Calculated properties

GeSi2O6 in C2, neutral Si antisite on the Ge site (Si_Ge), calculated in a cell of 36 atoms; HSE06@PBE; computed widest gap near the Fermi level: 6.848 eV; computed gap between filled and empty levels: 6.848 eV
ScAl3O6 in Cm; HSE03; computed widest gap near the Fermi level: 5.981 eV; computed gap between filled and empty levels: 5.981 eV
In3Ga2AlN6 in Cm, Pb replacing In (Pb_In) (site 1 of 3), 1 out of 9; r2SCAN+rVV10; computed widest gap near the Fermi level: 0.737 eV; computed gap between filled and empty levels: 0.000 eV
Ga4AsP3 in P-43m; DFT-LDA; computed widest gap near the Fermi level: 0.900 eV; computed gap between filled and empty levels: 0.900 eV [observed: GaP0.75As0.25 (alloy, F-43m): band gap 2.12 eV (300 K, indirect, single-crystal epitaxial film, optical measurement)]